* CePd₂Al₂In₆ (C2/m, no. 12): PBEsol ρ_calc 7.807 g/cm³, avg. NN distance r_NN 2.670 angstrom, a-axis lattice constant 12.28 angstrom, lattice parameter b 4.732 angstrom, cell length c 9.518 angstrom, lattice parameter β (conventional cell) 122.6 deg